Calculated properties

* K2TlNbBr8 (P-1): r2SCAN+rVV10 Br 4p orbital occupancy per atom 5.4, occupied Br 4p band center relative to the valence band maximum -2.22 eV
* CaReN2 (P4/mmm): r²SCAN size of the Re NMR quadrupolar coupling C_Q 2919 MHz, Re NQR frequency ν_NQR (highest line) 876 MHz, V_zz(N) 5.33 ×10²¹ V/m², η of the EFG at N 0.05, size of the N NMR quadrupolar coupling C_Q 2.64 MHz, N NQR frequency ν_NQR (highest line) 2.01 MHz
* Mn2Rh5SnB2 (P4/mbm): r²SCAN V_zz(Mn) -1.35 ×10²¹ V/m², η of the EFG at Mn 0.37, size of the Mn NMR quadrupolar coupling C_Q 10.7 MHz, Mn NQR frequency ν_NQR (highest line) 3.14 MHz, V_zz(Sn) 12.1 ×10²¹ V/m², η of the EFG at Sn 0.00
* Mn2Co21B6 (Fm-3m): r²SCAN magnetic moment per atom 1.25 Bohr magnetons per atom